Calculations on tetragonal SrHfO3 in I4/mcm with an optimally tuned hybrid (PBE-based) yield a SR exact-exchange weight from optimal tuning of 27.2 % and a ⟨r²⟩ − ⟨r⟩² of the Wannier function used for tuning of 1.23 Å².

Calculations on a dilute Ge solute in C3MoTi3 in Cmcm, #63 with r²SCAN yield a ΔH_sol(Ge on C site) of 2.93 eV, a solution energy of Ge on the C site at saturation of 3.71 eV and a volume change per Ge atom substituting for C of 14.2 Å^3.

Calculations on Fe13Ge2 in C2/m, #12 with r²SCAN yield a ΔE_f of -0.06 eV per atom.

With r²SCAN, we obtain for hexagonal FeInO3 in P63/mmc a net magnetization of 0.00 μB per atom.

Calculations on MgGa2SnAs4 in I-42m with r2SCAN+rVV10 yield a mass density of 4.87 g/cc, an E_compound − E_competing phases of 24 meV/atom and an energy of cohesion of 3.35 eV per atom.

With r2SCAN+rVV10, against HSE06's band edges, we obtain for a Co dopant on a Sc site (Co_Sc) in Ba3Bi3Sc in Cmce, #64 an acceptor ionisation energy (E_A − E_V) of 0.30 eV, a deepest defect transition level, from the nearer of the VBM and CBM of 0.31 eV, a defect luminescence band maximum of 0.71 eV and a defect capture barrier E_b (classical) of 0.57 eV.

With GGA-PBEsol, we obtain for NiRhSb6 in C2/m, #12 a cell volume per atom of 24.2 Å³ per atom.

Calculations on AgAlMg2Se4 in I-42m, #121 with G0W0 with spin-orbit coupling yield a calculated E_g of 3.43 eV.